DFT results

tetragonal MnCs3I5 (I4/mcm) by r²SCAN+U+rVV10 => μ_0M 0.14 T